Calculated properties

Ca4Bi2Se (space group Pbam); HSE06 hybrid DFT; calculated band-gap energy 1.00 eV
CoRhO3 (space group R-3); evGW0; calculated band-gap energy 1.68 eV
SrPb(BO3)2 (space group R-3); HSE06 hybrid DFT; calculated band-gap energy 3.67 eV
CsS3 (space group P-1); r2SCAN+rVV10; calculated band-gap energy 1.78 eV
Li11Ir7Pt4Ga22 (space group I4/mmm); r2SCAN meta-GGA; calculated band-gap energy 0.00 eV
MgZnO2 (space group R-3m); HSE06 hybrid DFT; calculated band-gap energy 4.47 eV; vs measured: Mg0.5Zn0.5O (alloy): band gap = 4.5 eV (film, metastable solid solution)
YCuS2 (space group Pnma); HSE06 hybrid DFT; calculated band-gap energy 2.64 eV
LuBiO4 (space group P2/m); HSE06 hybrid DFT; calculated band-gap energy 1.74 eV
OsSi (space group Pm-3m); GGA-PBE; calculated band-gap energy 0.00 eV; vs measured: OsSi (cubic, P213): band gap = 0.34 eV
ScNiAs (space group Pnma); HSE06 hybrid DFT; calculated band-gap energy 0.00 eV
V3B4As (space group P-6m2); r2SCAN meta-GGA; calculated band-gap energy 0.00 eV
MgIr2Se4 (space group Fd-3m); r2SCAN meta-GGA; calculated band-gap energy 1.11 eV